formula	space group	system	theory	remark	result
Y6Ge3Se2S	C2/m	+1.5% biaxial strain in the (001) plane	vdW-DF-cx	-	near-Fermi-level density of states (DOS, window half-width ≈ 0.4 eV) 0.266 states/eV per atom
TaVNb2W2C6	Amm2	-	WC	-	near-Fermi-level density of states (DOS, window half-width ≈ 0.4 eV) 0.478 states/eV per atom
La$_{2}$CuAuZn$_{4}$Sn$_{2}$	Amm2, No. 38	-	DFT-r2SCAN	-	near-Fermi-level density of states (DOS, window half-width ≈ 0.4 eV) 0.383 states/eV per atom; ω$_{max}$(Γ) of the simulation cell 226.4 cm⁻¹
TiMo3Se2Te6	P3m1	-2% uniaxial strain along [1-100]	r²SCAN+rVV10	-	near-Fermi-level density of states (DOS, window half-width ≈ 0.4 eV) 0.261 states/eV per atom; strain energy per atom 3.693 meV atom⁻¹; uniaxial stress σ (positive in tension) -2.345 GPa
intermetallic V$_{5}$Cr	Cmmm, No. 65	-	DFT-HSE06	-	near-Fermi-level density of states (DOS, window half-width ≈ 0.4 eV) 0.793 states/eV per atom
Sc$_{6}$P$_{3}$TeSe$_{2}$	C2/m, No. 12	-	DFT (LDA)	-	near-Fermi-level density of states (DOS, window half-width ≈ 0.4 eV) 0.424 states/eV per atom
L12 Pt$_{3}$Sn	Pm-3m, No. 221	-	DFT-r2SCAN	-	near-Fermi-level density of states (DOS, window half-width ≈ 0.4 eV) 0.316 states/eV per atom
intermetallic MgHfNi$_{2}$	Immm, No. 71	-	rev-vdW-DF2	-	near-Fermi-level density of states (DOS, window half-width ≈ 0.4 eV) 0.685 states/eV per atom
TiMoCN	P31m, No. 157	with the lattice vectors of HfMoCN	AM05	-	near-Fermi-level density of states (DOS, window half-width ≈ 0.4 eV) 0.487 states/eV per atom
lanthanum tin lead oxide La$_{2}$SnPbO$_{2}$	P4mm, No. 99	-	rev-vdW-DF2	doubtful	near-Fermi-level density of states (DOS, window half-width ≈ 0.4 eV) 0.320 states/eV per atom
intermetallic Mg$_{3}$ZrTi$_{2}$Pd$_{6}$	Immm, No. 71	-	r²SCAN+SOC	-	near-Fermi-level density of states (DOS, window half-width ≈ 0.4 eV) 0.723 states/eV per atom
intermetallic ZrCo$_{5}$	F-43m, No. 216	-	MS1	-	near-Fermi-level density of states (DOS, window half-width ≈ 0.4 eV) 0.801 states/eV per atom; spin polarisation in the vicinity of the Fermi level -50.24 %; maximum atom-resolved spin moment 1.896 μB